DFT results

When Sr2ZnIn2 (Amm2) is calculated with r2SCAN, the interband ε2 (3 eV) is 8.6 and the interband ε2 (5 eV) is 3.8. We ran r2SCAN on Pd$_{2}$Pt$_{7}$CuSb$_{2}$ (Cmmm, orthorhombic) and found that its interband ε2 (3 eV) is 13 and its interband ε2 (5 eV) is 6.9. When Hf$_{2}$Ni$_{3}$PdAl$_{2}$ (P-4m2, tetragonal) is calculated with r2SCAN, the interband ε2 (0.5 eV) is 41, the interband ε2 (0.75 eV) is 45, the interband ε2 (1 eV) is 34, the interband ε2 (1.25 eV) is 17, the interband ε2 (1.5 eV) is 11 and the interband ε2 (2 eV) is 9.5. When Y$_{3}$AuO (Cmcm, orthorhombic) is calculated with r2SCAN, the interband ε2 (0.5 eV) is 40, the interband ε2 (0.75 eV) is 31, the interband ε2 (1 eV) is 24, the interband ε2 (1.25 eV) is 22, the interband ε2 (1.5 eV) is 22 and the interband ε2 (2 eV) is 13. When t-PtBi$_{2}$ is calculated with r2SCAN+rVV10, the interband ε2 (3 eV) is 16 and the interband ε2 (5 eV) is 6.5. When Zn5Ga4Al (Pmmn) is calculated with r2SCAN, the interband ε2 (0.5 eV) is 208, the interband ε2 (0.75 eV) is 139, the interband ε2 (1 eV) is 114, the interband ε2 (1.25 eV) is 89, the interband ε2 (1.5 eV) is 54 and the interband ε2 (2 eV) is 28. We ran r2SCAN on TbMgNi (Cmcm, orthorhombic) and found that its interband ε2 (0.5 eV) is 50, its interband ε2 (0.75 eV) is 32, its interband ε2 (1 eV) is 33, its interband ε2 (1.25 eV) is 35, its interband ε2 (1.5 eV) is 32 and its interband ε2 (2 eV) is 20. When Hf2NiPdCu2In2 (P-4m2) is calculated with r2SCAN, the interband ε2 (0.5 eV) is 19, the interband ε2 (0.75 eV) is 26, the interband ε2 (1 eV) is 32, the interband ε2 (1.25 eV) is 30, the interband ε2 (1.5 eV) is 25 and the interband ε2 (2 eV) is 13. We ran r2SCAN on Ca5AuIn4 (P4/mmm) and found that its interband ε2 (3 eV) is 7.3 and its interband ε2 (5 eV) is 4.5. When YIr$_{4}$Si$_{2}$ (P4$_{2}$/mnm, tetragonal) is calculated with r2SCAN, the interband ε2 (3 eV) is 15 and the interband ε2 (5 eV) is 8.0. When W$_{3}$NiP$_{4}$ (Pm, monoclinic) is calculated with r2SCAN, the interband ε2 (0.5 eV) is 49, the interband ε2 (0.75 eV) is 35, the interband ε2 (1 eV) is 30, the interband ε2 (1.25 eV) is 27, the interband ε2 (1.5 eV) is 24 and the interband ε2 (2 eV) is 22. When Sr$_{2}$CaIr (Pnma, orthorhombic) is calculated with r2SCAN, the interband ε2 (3 eV) is 7.9 and the interband ε2 (5 eV) is 3.1.